Calculated properties

[r²SCAN+rVV10] C10H8BrS8 [C2/c, #15]: interband contribution to ε2 at 0.5 eV = 0.69, interband contribution to ε2 at 0.75 eV = 2.6, interband contribution to ε2 at 1 eV = 3.9, interband contribution to ε2 at 1.25 eV = 1.7, interband contribution to ε2 at 1.5 eV = 0.82, interband contribution to ε2 at 2 eV = 0.54
[r²SCAN] Y2Ni4InGe3 [P-4m2, #115]: interband contribution to ε2 at 3 eV = 9.2, interband contribution to ε2 at 5 eV = 8.7
[r²SCAN] ScCo8 [I4/mmm]: interband contribution to ε2 at 0.5 eV = 86, interband contribution to ε2 at 0.75 eV = 71, interband contribution to ε2 at 1 eV = 56, interband contribution to ε2 at 1.25 eV = 44, interband contribution to ε2 at 1.5 eV = 34, interband contribution to ε2 at 2 eV = 23
[r²SCAN] LiMgHf2Rh4 [R-3m, #166]: interband contribution to ε2 at 3 eV = 11, interband contribution to ε2 at 5 eV = 12
[r²SCAN] W3Mo [P2/m]: interband contribution to ε2 at 0.5 eV = 19, interband contribution to ε2 at 0.75 eV = 26, interband contribution to ε2 at 1 eV = 20, interband contribution to ε2 at 1.25 eV = 18, interband contribution to ε2 at 1.5 eV = 19, interband contribution to ε2 at 2 eV = 27
[r²SCAN] Pd3BiAs [Immm]: interband contribution to ε2 at 3 eV = 12, interband contribution to ε2 at 5 eV = 6.8
[r²SCAN] Zr3Pd4Ge2Si2 [Immm, #71]: interband contribution to ε2 at 0.5 eV = 65, interband contribution to ε2 at 0.75 eV = 35, interband contribution to ε2 at 1 eV = 28, interband contribution to ε2 at 1.25 eV = 25, interband contribution to ε2 at 1.5 eV = 25, interband contribution to ε2 at 2 eV = 19
[r²SCAN] Sr4Zn6F19 [I23, #197]: interband contribution to ε2 at 3 eV = 0.12, interband contribution to ε2 at 5 eV = 0.03